Computed values

formula & space group & method & remark & total magnetic moment per atom [μB/atom] \\
\hline
MgBi$_{2}$ intermetallic & Cmcm & r2SCAN+rVV10 & - & 0.00 \\
NbSe & R-3m & r2SCAN & the magnetic order is undecided & 0.00 \\
ZrMo$_{8}$O$_{26}$ (zirconium molybdenum oxide) & P$\bar{1}$ & rev-vdW-DF2 & - & 0.00 \\
BaGaBi intermetallic & P3m1 & r2SCAN & - & 0.00 \\